Q: What does B3LYP give for orthorhombic perovskite strontium zirconium oxide in Pnma, #62 (on the r2SCAN structure)?
A: The calculated band gap is 5.7 eV.